First-principles data

N12 gives LaAu2Ag2 [I4/mmm] a volume of 21.8 Å^3/atom.
r2SCAN+SOC predicts that a neutral vacancy on the In sublattice (V_In) in InAlPSb [#156] (36-atom supercell) has a mean density of states in a window of roughly ±0.4 eV centred on E_F of 0.166 states/eV per atom.
DFT (r2SCAN) gives B on the Ga site (B_Ga) (site 1 of 2) in In2Ga2Al3N7 [#160] (1 of 6 replaced) a unit cell dimension a of 3.204 Å, a cell length c of 55.65 Å, an avg. dopant–NN distance (4 neighbors) of 1.672 Å and a relative change in volume per atom of -2.661 %.
hybrid DFT (HSE06) gives a (010) slab of PdZn5 [#65] (d_slab = 5.8 Å) a theoretical energy gap of 0.00 eV.
HISS gives a thin film exposing the (001) face of CsBH4 (caesium borohydride) (with a thickness of about 14 Å, orientation given in the ordered crystal's own axes) an IP of 7.83 eV.
DFT (r2SCAN) predicts that NbSi [#198] has a unit cell dimension a of 5.044 Å, a crystal density of 6.263 g/cm³, an average nearest-neighbor distance ⟨d_NN⟩ of 2.556 Å and a minimum nearest-neighbour distance of 2.556 Å.
HSE03 gives the (100) surface of Ti3Ag [P4/nmm] (7.2 Å film) a theoretical energy gap of 0.00 eV.
hybrid DFT (HSE06) predicts that the (11-20) surface of Y2PtTe [R-3m] (6.1 Å film) (remark: doubtful: it includes the strain energy of another functional's geometry) has a γ_surf of 0.93 J m⁻².
WC predicts that Sc8BiSb5 [#82] has a mean density of states in a window of roughly ±0.4 eV centred on E_F of 0.985 states/eV per atom.
DFT (LDA) gives MoVSeTe3 [#12] a mean density of states in a window of roughly ±0.4 eV centred on E_F of 0.646 states/eV per atom.
PET-OMat-S (machine-learned potential) gives a (110) slab of TaPt [#51] (d_slab = 8.7 Å) a γ_surf of 2.47 J m⁻².
hybrid DFT (HSE06) gives the (11-20) surface of Zr3TiAs4 [P3m1] (7.5 Å film) a theoretical energy gap of 0.00 eV.
DFT (r2SCAN) predicts that Mg2PdAu4Zn [#123] has a unit cell dimension a of 4.225 Å and a cell length c of 7.392 Å.
MEAM (force field) gives Co2Cu5 [#166] a Hill-averaged shear modulus G_H of 58.33 GPa, a Hill Young's modulus E_H of 156.2 GPa, a single-crystal elastic constant C11 of 262.3 GPa, a single-crystal elastic constant C12 of 123.2 GPa, a single-crystal elastic constant C13 of 104.8 GPa and a single-crystal elastic constant C33 of 263.9 GPa.
DFT-PBEsol gives a (110) slab of MgAu7Al2 [#139] (d_slab = 6.4 Å) (remark: doubtful) a mean density of states in a window of roughly ±0.2 eV centred on E_F of 0.282 states/eV per atom.
hybrid DFT (HSE06) predicts that a neutral vacancy on the O sublattice (V_O) (site 2 of 2) in NiBi2O6 [#58] (36-atom supercell) has a mean density of states in a window of roughly ±0.4 eV centred on E_F of 0.079 states/eV per atom, a spin polarisation near the Fermi level of 48.03 %, a total magnetic moment per cell of 1.997 μ_B and a maximum local spin moment of 0.862 μ_B.